Simulation summary

rev-vdW-DF2 gives CH₃C(O)CHCHCHCH* dissociation to CH₃C(O)CHCHCHC* + H* at the (0001) surface of ruthenium a d(C–H) at the transition state for the bond being cleaved of 1.58 Å, a ν‡ (magnitude of the imaginary frequency, fixed slab) of 799 cm^-1, a Bader charge on the adsorbate in the transition state (net) of -1.04 e and a ZPE correction to Ea,fwd of -0.11 eV.